DFT results

Formula	Case	Functional	Remark	Result
amorphous SiO2 surface with an OH density of 4.1 nm⁻²	MoCl5 adsorbed on a full inhibitor layer of CF3COOH (bound by CF3COOH + OH* → C2O2F3* + H2O; 3.4 per nm²), surface cell area 1.45 nm², p = 10 Pa	transition-state theory on HSE06-D3(BJ)//r2SCAN+rVV10	not checked against measurements; one patch of a glass that a learned potential made; the slab has a lower form; with estimated vibrations	log10(equilibrium coverage) of the molecularly adsorbed species at 400 °C, as a fraction of sites and with reactions neglected -9.7
a-Si3N4 with 4.3 NH2/nm² and 4.3 NH/nm²	tetrakis(dimethylamido)hafnium adsorbed on a full inhibitor layer of acetylacetone (enol) (bound by Hacac + NH2* → C5H7O2* + NH3; 3.4 per nm²), less one molecule per cell,, surface cell area 1.16 nm², p = 10 Pa	transition-state theory on rev-vdW-DF2//r2SCAN+rVV10	not checked against measurements; one patch of a glass that a learned potential made; the slab has a lower form; with estimated vibrations	log10(equilibrium coverage) of the molecularly adsorbed species at 250 °C, as a fraction of sites and with reactions neglected -11.4